| crystal | space group | system | theory | remark | result |
|---|---|---|---|---|---|
| Al$_{4}$LaO$_{12}$Y$_{3}$ | Im$\bar{3}$m | - | SevenNet-0+D3(BJ) (machine-learned potential) | - | ω$_{max}$(Γ) of the simulation cell 808.3 cm^-1 |
| Br$_{3}$In | - | isolated sheet | PET-OMAD-S (machine-learned potential) | - | ω$_{max}$(Γ) of the simulation cell 216.0 cm^-1 |
| zinc-blende InSb | F$\bar{4}$3m | - | PBE | doubtful | ω$_{max}$(Γ) of the simulation cell 157.9 cm^-1 |
| ordered CaZr$_{0.5}$Ti$_{0.5}$O$_{3}$ | I4/m | - | MACE-MPA-0 (machine-learned potential) | - | ω$_{max}$(Γ) of the simulation cell 798.9 cm^-1 |
| ordered BeSe$_{0.5}$S$_{0.5}$ | P$\bar{4}$m2 | - | optB88-vdW | - | ω$_{max}$(Γ) of the simulation cell 637.1 cm^-1; energy relative to the composition-weighted average of BeSe and BeS in their F$\bar{4}$3m forms 18.59 meV/atom |
| ordered In$_{0.5}$Al$_{0.5}$P$_{0.75}$As$_{0.25}$ | Cm | - | PET-OMat-S (machine-learned potential) | - | ω$_{max}$(Γ) of the simulation cell 417.1 cm^-1 |
| ordered Al$_{0.5}$Ga$_{0.5}$P | P$\bar{4}$m2 | - | PBE+D3(BJ) | - | ω$_{max}$(Γ) of the simulation cell 448.2 cm^-1 |
| Al4AsSb3 | P-43m | - | PBEsol | - | ω$_{max}$(Γ) of the simulation cell 348.8 cm^-1; Voigt-Reuss-Hill Poisson ratio ν$_{VRH}$ 0.271; Vickers hardness (empirical model) 4.697 GPa; longitudinal sound speed in the polycrystalline material 4.891 km s⁻¹; transverse wave speed c$_{T}$ in a polycrystalline solid 2.742 km s⁻¹; Debye temperature from elastic constants 301.0 K |
| ZB InP | - | - | PBE | - | ω$_{max}$(Γ) of the simulation cell 307.8 cm^-1 |
| rock-salt NaF | Fm-3m | - | r²SCAN | - | ω$_{max}$(Γ) of the simulation cell 297.9 cm^-1 |
| Al3GaH12 | R-3m | - | AM05 | - | ω$_{max}$(Γ) of the simulation cell 1828 cm^-1; energy relative to the composition-weighted average of AlH$_{3}$ and GaH$_{3}$ in their Fd$\bar{3}$m forms 7.411 meV/atom |
| CrLa$_{4}$O$_{12}$W | Amm2 | - | PET-MAD-S 1.6 (machine-learned potential) | - | ω$_{max}$(Γ) of the simulation cell 988.5 cm^-1 |
| Hf$_{2}$O$_{3}$S$_{5}$Sn$_{2}$ | Cm | - | SevenNet-l3i5 (machine-learned potential) | - | ω$_{max}$(Γ) of the simulation cell 672.3 cm^-1 |
| CaGa2Si2 | I4/mmm | - | MACE-MPA-0 (machine-learned potential) | - | ω$_{max}$(Γ) of the simulation cell 216.2 cm^-1 |
| Cl$_{3}$H$_{2}$KO | Pc | - | MACE-MPA-0 (machine-learned potential) | - | ω$_{max}$(Γ) of the simulation cell 3552 cm^-1 |
| ordered Si$_{0.625}$Ge$_{0.375}$ | P$\bar{4}$3m | - | MACE-MPA-0 (machine-learned potential) | - | ω$_{max}$(Γ) of the simulation cell 373.6 cm^-1; mixing energy relative to Ge and Si in the Fd$\bar{3}$m structure 19.78 meV/atom |
| ordered Ag$_{5}$PS$_{4}$I$_{1.5}$Cl$_{0.5}$ | Cm | - | MACE-MPA-0 (machine-learned potential) | - | ω$_{max}$(Γ) of the simulation cell 476.1 cm^-1; energy relative to the composition-weighted average of Ag$_{5}$PS$_{4}$Cl$_{2}$ and Ag$_{5}$PS$_{4}$I$_{2}$ in their Amm2 forms 2.203 meV/atom |
| BaLaBiCl8 | C2 | - | PET-OMat-S (machine-learned potential) | - | ω$_{max}$(Γ) of the simulation cell 239.9 cm^-1 |
| ordered K2PbPBr0.5Cl0.5 | Immm | - | r²SCAN | doubtful: the k-mesh, or the interpolation on it, may be too coarse | ω$_{max}$(Γ) of the simulation cell 286.1 cm^-1 |
| ordered ZnSe$_{0.75}$S$_{0.25}$ | P$\bar{4}$3m | - | PBE | - | ω$_{max}$(Γ) of the simulation cell 268.9 cm^-1; energy relative to the composition-weighted average of ZnS and ZnSe in their F$\bar{4}$3m forms 7.343 meV/atom |
| ordered Al$_{0.75}$In$_{0.25}$N | P$\bar{4}$3m | - | PET-OMat-S (machine-learned potential) | - | ω$_{max}$(Γ) of the simulation cell 675.3 cm^-1; energy relative to the composition-weighted average of AlN and InN in their F$\bar{4}$3m forms 58.67 meV/atom |
| B$_{2}$CS | - | isolated sheet | PBE | - | ω$_{max}$(Γ) of the simulation cell 995.2 cm^-1 |
| GePbS$_{2}$ | - | isolated sheet | LDA | - | ω$_{max}$(Γ) of the simulation cell 352.1 cm^-1 |
| ordered Hf$_{0.5}$Ti$_{0.5}$ZrNbN$_{3}$ | Amm2 | - | PET-MAD-S 1.6 (machine-learned potential) | - | ω$_{max}$(Γ) of the simulation cell 571.6 cm^-1 |
| ordered K$_{0.5}$Na$_{0.25}$Li$_{0.25}$AuS | Imm2 | - | MACE-MPA-0 (machine-learned potential) | doubtful: it relaxed to a cell whose proportions differ from the given one's by over 8% | ω$_{max}$(Γ) of the simulation cell 329.2 cm^-1 |
| ordered ZnSe$_{0.25}$S$_{0.75}$ | P$\bar{4}$3m | - | AM05 | - | ω$_{max}$(Γ) of the simulation cell 307.3 cm^-1; energy relative to the composition-weighted average of ZnS and ZnSe in their F$\bar{4}$3m forms 8.476 meV/atom |
| PdCuSi2Ge2 | R3m | - | PET-OMat-S (machine-learned potential) | - | ω$_{max}$(Γ) of the simulation cell 281.4 cm^-1 |
| ordered KBr$_{0.25}$Cl$_{0.75}$ | Pm$\bar{3}$m | - | PBEsol | - | ω$_{max}$(Γ) of the simulation cell 152.2 cm^-1; energy relative to the composition-weighted average of KCl and KBr in their Fm$\bar{3}$m forms 7.426 meV/atom |
| ordered InSb$_{0.5}$As$_{0.5}$ | P$\bar{4}$m2 | - | PBEsol | - | ω$_{max}$(Γ) of the simulation cell 195.5 cm^-1; energy relative to the composition-weighted average of InAs and InSb in their F$\bar{4}$3m forms 21.21 meV/atom |
| ordered In$_{0.5}$Ga$_{0.5}$P$_{0.5}$As$_{0.5}$ | I2$_{1}$2$_{1}$2$_{1}$ | - | SevenNet-0 (machine-learned potential) | - | ω$_{max}$(Γ) of the simulation cell 319.7 cm^-1; energy relative to the composition-weighted average of In$_{2}$PAs and Ga$_{2}$PAs in their P$\bar{4}$m2 forms 11.11 meV/atom |
| Ba$_{2}$BiPZn | Ima2 | - | PET-OMat-S (machine-learned potential) | - | ω$_{max}$(Γ) of the simulation cell 220.0 cm^-1 |
| Ge$_{2}$S$_{2}$Sb$_{2}$Se$_{3}$ | Cm | - | MACE-MPA-0 (machine-learned potential) | - | ω$_{max}$(Γ) of the simulation cell 250.1 cm^-1 |